Formula, Space group, Functional, Remark, Hole mass (harmonic mean over directions) [m_e]
Zn₃CdO₄, "Amm2, orthorhombic", DFT-PBE, doubtful: the gap is so narrow that the bands may be inverted, 0.181